DFT results

| formula | space group | functional | L* value | CIELAB a* (+ red, − green) | yellowness (b*) | C* (CIELAB color) |
|---|---|---|---|---|---|---|
| ScYZn10 | Pmmm | DFT (r2SCAN) | 78 | -1 | 0.00 | 1 |
| InPd12Zn3 | P4/mmm | DFT (r2SCAN) | 83 | 0.00 | 3 | 3 |
| AsS2Sb3Y6 | C2/m | r²SCAN+rVV10 | 63 | 3 | -4 | 6 |
| Y5PdAl4 | P4/mmm | DFT (r2SCAN) | 81 | 0.00 | 2 | 2 |